Calculated properties

Pd9Ni2Se (space group P4/mmm) | SOGGA11 (remark: doubtful) | net magnetization 0.25 μ_B/atom
Ta3Ge (space group I-4), +3% biaxial strain in the (001) plane, other dimensions held | PET-OMAD-S (machine-learned potential) | E_strained − E_unstrained 39.51 meV per atom | mean in-plane stress σ∥ (positive = tensile) 11.65 GPa